DFT results

Compound; Symmetry; Case; Theory; Remark; Result
gaseous Mo(CNMe); -; name: (methyl isocyanide)molybdenum; ωB97M-V//ωB97X-D3(BJ); "not checked against measurements; spin-contaminated"; anion vertical detachment energy 0.86 eV
GaAs (F-43m) with Te on 3.7% of the As sites (8.1×10²⁰ cm⁻³); -; periodic array of neutral dopants, at the undoped r2SCAN lattice, no spin-orbit coupling; TASK on r²SCAN geometries; not checked against measurements; dopant scattering strength for electrons 0.49 eV from the band edge at scattering vector 0.64 Å⁻¹, as rms matrix element times cell volume 20 eV Å³
Ru; P6_3/mmc; substitutional W solute on the Ru site at a coherent (10-11) twin boundary; DFT (r2SCAN); not checked against measurements; "segregation energy E_seg at the fault-plane site with the smaller atomic volume, negative if segregation is favourable 0.114 eV; ΔE_seg (most favorable site near the fault, negative = segregation favored) -0.189 eV"
Rh self-diffusion along the Σ5 (001) twist grain boundary in fcc Rh; -; -; DFT-PBEsol; the same calculation in r2SCAN missed its lab check; "activation energy for diffusion along [310] (including any defect formation energy) 1.79 eV; activation energy for diffusion along [-130] (including any defect formation energy) 1.80 eV"